DFT results

Within MACE-MPA-0 (machine-learned potential), hexagonal Rb6AuCuO2 [P-6m2] is found to have an enthalpy of formation of -0.57 eV/atom.

KBiO3 [R-3c] was studied in SevenNet-0 (machine-learned potential), where its enthalpy of formation equals -1.13 eV/atom.

monoclinic HfVSiGe [Cm] was studied in PBEsol, where its enthalpy of formation equals -0.34 eV/atom.

hexagonal BeSiN2 [P-6m2] was studied in PBE+D3(BJ) (remark: doubtful), where its enthalpy of formation equals -0.22 eV/atom.

Within PET-MAD-S 1.6 (machine-learned potential), orthorhombic Ag2IBr [Amm2] is found to have an enthalpy of formation of -0.41 eV/atom.

Within PBE, an isolated sheet of CuInSe2 is found to have an enthalpy of formation of -0.28 eV/atom.

rhombohedral In2Ga2Sb3As [R3m] was studied in PBEsol, where its enthalpy of formation equals -0.12 eV/atom.

Within PET-OMat-S (machine-learned potential), monoclinic WFeB8 [C2/m] is found to have an enthalpy of formation of -0.09 eV/atom.

hexagonal RuAg [P-6m2] was studied in WC (remark: doubtful: it includes the strain energy of another functional's geometry), where its enthalpy of formation equals 0.59 eV/atom.

Within PBE, hexagonal ZrMoCS [P-6m2] (P-6m2 order with 0% unlike pairs) (remark: doubtful: it includes the strain energy of another functional's geometry) is found to have an enthalpy of formation of -0.78 eV/atom.

α-WSnO4 was studied in LDA, where its enthalpy of formation equals -2.34 eV/atom. In experiments on WSnO4 (phase not stated), the formation enthalpy is -2.009 eV/atom (298 K).

Within SevenNet-l3i5 (machine-learned potential), monoclinic InGaAl2As2Sb2 [C2] is found to have an enthalpy of formation of -0.25 eV/atom.

Within PBE, FeCoB2 [Pmn21] is found to have an enthalpy of formation of -0.37 eV/atom.

orthorhombic AsVO4 [Cmcm] was studied in r2SCAN+rVV10 (remark: doubtful: it includes the strain energy of another functional's geometry), where its enthalpy of formation equals -1.95 eV/atom.

trigonal HfTa3C2P2 [P3m1] was studied in PBE, where its enthalpy of formation equals -0.52 eV/atom.

K2Mn2CoO4 [C2/c] was studied in PBE+U, where its enthalpy of formation equals -1.67 eV/atom.

Ba2SrTi3O9 [Cmmm] was studied in MACE-MPA-0+D3(BJ) (machine-learned potential), where its enthalpy of formation equals -3.34 eV/atom.

Within PBEsol, rhombohedral ZrNbCN [R3m] is found to have an enthalpy of formation of -1.24 eV/atom.

Within LDA, monoclinic CdZn3SeSTe2 [Cm] is found to have an enthalpy of formation of -0.43 eV/atom.

tetragonal MgZn4O5 [I-4] was studied in PBEsol, where its enthalpy of formation equals -1.73 eV/atom.

Within PBE, tetragonal MgCdTe2 [I-42d] is found to have an enthalpy of formation of -0.67 eV/atom.

trigonal In4GaAlP6 [P3m1] was studied in PBEsol, where its enthalpy of formation equals -0.26 eV/atom.

Within PBEsol, hexagonal GdPt5 [P6/mmm] is found to have an enthalpy of formation of -0.68 eV/atom.

hexagonal Ta3CrC2 [P6_3/mmc] was studied in PBEsol, where its enthalpy of formation equals -0.33 eV/atom.

Within AM05, tetragonal ThNi2Si2 [I4/mmm] (remark: doubtful: it includes the strain energy of another functional's geometry) is found to have an enthalpy of formation of -0.94 eV/atom.

monoclinic AgCu4Al5 [C2/m] was studied in PBE, where its enthalpy of formation equals -0.17 eV/atom.

Within PET-OMat-S (machine-learned potential), orthorhombic Mn2FePtNi12 [Pmmm] is found to have an enthalpy of formation of -0.10 eV/atom.

rhombohedral PtNi3Ge4 [R3] was studied in r2SCAN (remark: doubtful: it includes the strain energy of another functional's geometry), where its enthalpy of formation equals -0.09 eV/atom.

trigonal Ni2Ge3 [P-3m1] was studied in r2SCAN (remark: doubtful: it includes the strain energy of another functional's geometry), where its enthalpy of formation equals 0.02 eV/atom.

Within MACE-MPA-0 (machine-learned potential), Pt4GeSi [C2/m] is found to have an enthalpy of formation of -0.39 eV/atom.

hexagonal Mn3Pt3SbP2 [P-6] was studied in PBE, where its enthalpy of formation equals -0.24 eV/atom.

Within PET-MAD-S 1.6 (machine-learned potential), MgBa6Sc [P-6m2] is found to have an enthalpy of formation of 0.18 eV/atom.